Computed values

Within PET-MAD-S 1.6 (machine-learned potential), lead at the aluminum position in Nb3Mo3PtAl in R3 (on 1 of 4 sublattice sites) is found to have a substitution energy of 1.80 eV. The (1 0 0) facet of Rb2CrCl4 (dirubidium tetrachlorochromate) in I4/mmm (d_slab = 5.0 Å) was studied in HSE06 (remark: doubtful: it includes the strain energy of another functional's geometry), where its surface energy equals 0.11 J/m². Within r²SCAN, K substituting for Sr in SrHfO3 in Pnma (1 in 8) is found to have a net spin moment of the cell of 1 μB and a largest spin moment on one atom of 0.077 μB. The (3 1 1) facet of K2Pt in Fm-3m (d_slab = 11.3 Å) was studied in HISS, where its computed smallest direct gap equals 1.703 eV.